First-principles data

* free-standing slab model of the (101) surface of polar orthorhombic Pmn2_1 HfO2 containing 6 cation layers, indexed on a 3.4 × 5.1 × 3.8 Å cell, with 2 H2O taken up on each face per 26 Å² cell, faces named by its polarization as cut: LDA on r²SCAN+rVV10 geometries (remark: not checked against measurements) E_rel of the parent crystal (reference: bulk monoclinic P21/c) 101.0 meV per cation
* a free-standing (100) film of 8 cation layers cut from tetragonal (P42/nmc) Hf0.5Zr0.5O2, indexed on a 3.6 × 3.6 × 5.2 Å cell, Hf and Zr in alternate planes, with 3 × (O added as a peroxide) on each face per 37 Å² cell: r²SCAN on r²SCAN+rVV10 geometries (remark: not checked against measurements) E_rel of the parent crystal (reference: bulk monoclinic P21/c) 113.7 meV per cation